First-principles data

| crystal | case | method | remark | carbon 1s core-electron binding energy shift (ΔCEBE) relative to C bonded to 3 H and one C in gaseous (CH3)2AlOCH(CH3)2 [eV] | initial-state part of the C 1s shift (relative to C bonded to 3 H and C in gaseous AlMe2(OiPr)) [eV] | final-state (screening) part of the C 1s shift (relative to C bonded to 3 H and C in gaseous AlMe2(OiPr)) [eV] |
|---|---|---|---|---|---|---|
| dried non-crystalline SiO2 with strained, surface-exposed Si and free OH at an areal density of 1.4 nm⁻² | C atom (bonded to 3 H and C; one of 2 alike) of intact adsorbed AlMe2(OiPr), areal coverage of 0.69 per square nanometer | r2SCAN ΔSCF on r2SCAN+rVV10 geometries | not checked against measurements; one small patch, and a learned potential made the glass; the surface is metastable, as it has a lower form; at best metastable, as a reacted form is lower | 0.60 | 1.24 | -0.64 |